Computed values

Task: estimate the r2SCAN+D3(BJ)-ATM result for Sn replacing Ga (site 3 of 4) in Ga9ZnMg2 (P4/mmm, #123) (site fraction 1/18) (remark: doubtful: it includes the strain energy of another functional's geometry).
Answer: substitution energy 0.34 eV

Q: What does DFT (PBEsol) give for La replacing Gd (18-fold site) in Ni12Gd2As7 (P-6, #174) (site fraction 1/4)?
A: The substitution energy is 0.25 eV.

Task: estimate the r2SCAN+rVV10 result for Ni replacing Pt in Cd4Pt2Sr (P4_2/mnm, #136) (site fraction 1/8) (remark: doubtful: it includes the strain energy of another functional's geometry).
Answer: substitution energy 1.48 eV

Q: What does BEEF-vdW give for As replacing Si (site 1 of 2) in Ti2Si3 (Fmmm, #69) (site fraction 1/18)?
A: The substitution energy is 0.19 eV.

Q: What does DFT (PBEsol) give for Ag replacing Pt (next to 12 Pt) in Pt3Ru2 (R-3m, #166) (site fraction 1/21)?
A: The substitution energy is 0.28 eV.

Task: estimate the PET-MAD-S 1.6 (machine-learned potential) result for Ag replacing Pt (site 2 of 3) in ZnPt4Ca2Si3 (P-4m2, #115) (site fraction 1/16).
Answer: substitution energy 1.70 eV

Q: What does r2SCAN meta-GGA give for Mo substituting for V in VCr3 (P4/mmm) (1 in 8)?
A: The substitution energy is 0.46 eV.

Q: What does DFT (PBEsol) give for O replacing H in a sheet of LuHCl (site fraction 1/8) (remark: doubtful)?
A: The substitution energy is -4.69 eV.